First-principles data

Q: What does PBEsol+DMFT give for Cs3MnH5 (I4/mcm)?
A: The largest long-lived d-shell local moment in the paramagnetic state is 4.703 μB and the largest instantaneous d-electron local moment is 4.736 μB.

Q: What does SevenNet-l3i5 (machine-learned potential) give for Hf4Ta4MnRu7 (P-43m, no. 215)?
A: The ΔE_f is -0.6 eV/atom.

Task: estimate the r²SCAN result for a B_Si center in MgZnSiO4 (C2/m, no. 12) (substituted fraction x = 1/4).
Answer: lattice parameter a 10.29 angstrom, lattice parameter b 5.908 angstrom, c lattice constant 4.751 angstrom, average distance from the dopant site to its 4 nearest neighbors 1.503 angstrom and ΔV_atom/V_atom -2.357 %

Task: estimate the GGA-PBEsol result for the (110) surface of MgZrPdAg (F-43m, no. 216) (slab thickness = 13.9 Å).
Answer: vacuum work function 3.9 eV

Task: estimate the optB86b-vdW result for the (110) surface of RuIrO4 (I41md, no. 109) (slab thickness = 6.7 Å).
Answer: vacuum work function 6.0 eV

Q: What does GGA-PBEsol give for LaYInGa (F-43m) (remark: without LO-TO splitting)?
A: The top zone-centre optical mode is 137 cm⁻¹.

Task: estimate the r²SCAN result for an Al_Co center in Sc3Co2Pd (P4/mmm, no. 123) (substituted fraction x = 1/8).
Answer: density of states within about 0.4 eV of the Fermi energy 0.436 states/eV per atom, spin polarization P close to the Fermi level 29.18 % and largest single-site spin moment (m_max) 1.377 μB

Task: estimate the PBEsol+D3(BJ) result for the (110) surface of NaBaHgBi (F-43m, no. 216) (slab thickness = 14.1 Å).
Answer: E_vac − E_CBM 3.1 eV

Q: What does MACE-MPA-0 (machine-learned potential) give for a V_Al⁰ center (site 1 of 4) in Al3P2As (P-4m2, no. 115) (48-atom cell, chemical potentials of the pure elements)?
A: The formation energy E_f is 3.8 eV.

Q: What does GGA-PBEsol give for a neutral Hf vacancy (next to 3 S and 3 Se) in a sheet of Hf2S3Se (36-atom cell) (remark: doubtful)?
A: The vacuum work function is 6.1 eV.

Task: estimate the GGA-PBEsol result for a Zn_Cd⁰ center (site 1 of 2) in MgCd2Zn3Se6 (Cm, no. 8) (36-atom cell, chemical potentials of the pure elements).
Answer: formation energy E_f -0.2 eV

Q: What does GGA-PBEsol give for ordered Cd0.5Hg0.5S0.5Se0.5 (P3m1, no. 156)?
A: The V/N is 27 Å³/atom.

Task: estimate the HSE06 result for ordered Ga0.6Al0.4B2P3 (P1, no. 1) (small pair separation) (remark: doubtful: the reference from which the result counts may be unsound).
Answer: E(pair) − E(isolated defects) 0.163 eV

Q: What does LDA give for the (100) surface of Si2CGe (Fmm2, no. 42) (slab thickness = 5.2 Å)?
A: The E_vac − E_CBM is 4.8 eV.

Task: estimate the WC result for HfZr3O8 (Pm) (remark: doubtful: it includes the strain energy of another functional's geometry).
Answer: mixing enthalpy with respect to Pnma HfO2 and Pnma ZrO2 -0.106 meV per atom

Task: estimate the r²SCAN result for the (001) surface of Ti3Ni (Cmcm) (8.2 Å film).
Answer: E_surf 2.2 J m-2

Q: What does HSE06 give for Hf substituting for Ca in BaCaPt2Ga2 (P-3m1) (1 in 4)?
A: The density of states within about 0.4 eV of the Fermi energy is 0.502 states/eV per atom.

Q: What does r²SCAN give for a V_Se⁰ center (next to 2 Cr and 1 Hf) in Cr3GaHfSe8 (R3m, no. 160) (supercell of 26 atoms) (remark: doubtful: the moment doesn't fit the electron count, so bands are partly filled on this k-mesh)?
A: The theoretical ε(lowest unoccupied) − ε(highest occupied) is 0.000 eV.

Q: What does r2SCAN+rVV10+SOC give for La3Pt2CuIn3 (P-62m)?
A: The density of states within about 0.4 eV of the Fermi energy is 0.548 states/eV per atom.

Q: What does r2SCAN+rVV10 give for the (100) surface of TiMnSb (Pnma, no. 62) (slab thickness = 13.4 Å) (remark: doubtful)?
A: The E_surf is 1.5 J m-2.

Task: estimate the r2SCAN+D3(BJ) result for Nb substituting for Ta (next to 6 Se) in Ta2W2Se7Te (Pm) (25% Nb).
Answer: lattice parameter a 5.906 angstrom, lattice parameter b 3.409 angstrom, c lattice constant 13.05 angstrom, average distance from the dopant site to its 6 nearest neighbors 2.586 angstrom and ΔV_atom/V_atom -0.039 %

Task: estimate the HSE06 result for the (110) surface of Nb2MnPd (P4/mmm, no. 123) (slab thickness = 8.1 Å).
Answer: vacuum work function 4.1 eV

Q: What does HSE06 give for the (110) surface of AuZn4Ga (P4/mmm, no. 123) (slab thickness = 9.7 Å) (remark: doubtful: it includes the strain energy of another functional's geometry)?
A: The E_surf is 0.4 J m-2.

Q: What does r²SCAN give for MnCo2Sn (P4/mmm, no. 123)?
A: The density of states within about 0.4 eV of the Fermi energy is 0.683 states/eV per atom, the spin polarization P close to the Fermi level is -6.47 % and the largest single-site spin moment (m_max) is 3.415 μB.
Experimentally, MnCo2Sn (L2_1, Fm-3m) has an ordered moment of 3.6 μB (for Mn).

Q: What does BEEF-vdW give for a N_O center (site 2 of 5) in TaTi5O12 (C2/m, no. 12) (substituted fraction x = 1/24)?
A: The density of states within about 0.4 eV of the Fermi energy is 0.424 states/eV per atom.

Q: What does MACE-MPA-0 (machine-learned potential) give for MgRuO3 (P6322, no. 182)?
A: The bulk modulus B_0 is 127 GPa.

Task: estimate the rMS-RPBEl result for a Ta_Se center in AgAlSe2O8 (C2/m, no. 12) (substituted fraction x = 1/8) (remark: doubtful: it includes the strain energy of another functional's geometry).
Answer: substitution energy -6.2 eV

Q: What does HSE06 give for Ba2VSe3S (P21, no. 4)?
A: The total magnetic moment per atom is 0.1 μ_B/atom.

Q: What does MS-PBEl give for an Ag_Ru center in Ta6VRu (I4/mmm, no. 139) (substituted fraction x = 1/4)?
A: The density of states within about 0.4 eV of the Fermi energy is 0.951 states/eV per atom.

Q: What does r2SCAN+rVV10 give for Al substituting for Pt in Pt3In8Ga (Pm-3m) (1 in 6)?
A: The density of states within about 0.4 eV of the Fermi energy is 0.306 states/eV per atom.

Task: estimate the GGA-PBEsol result for Pb substituting for Al (11-fold site) in δ-Al3Ni2 (P-3m1) (1 in 18).
Answer: density of states within about 0.4 eV of the Fermi energy 0.277 states/eV per atom

Q: What does HSE03 give for Ti2Mn3Si (P63/mmc)?
A: The density of states within about 0.4 eV of the Fermi energy is 0.702 states/eV per atom.